Q: What does PBEsol on HSE06 geometries give for interstitial As in zinc-blende GaAs (space group F-43m) (charge 0, spin 1/2, about Cs symmetry, nucleus: As with 1 As at 2.38 Å and 3 Ga at 2.38 to 2.59 Å, part of the defect, 2.38 Å from the atom with the most spin) (remark: the isotropic part lacks core polarization; in a test radical the isotropic part was over 25% off the all-electron value)?
A: The isotropic ⁷⁵As hyperfine coupling a is -12.8 MHz and the axial ⁷⁵As hyperfine coupling b (A∥ = a + 2b) is 75.9 MHz.